First-principles data

NbMo3SSe7 (P3m1), neutral molybdenum monovacancy (site 2 of 3), 36-atom cell, chemical potentials of the pure elements
functional: rVV10
formation enthalpy: 4.78 eV

Ca3Pt7Zn2 (C2/m), neutral platinum monovacancy (7-fold site), 36-atom cell, chemical potentials of the pure elements
functional: DFT-PBEsol
formation enthalpy: 2.01 eV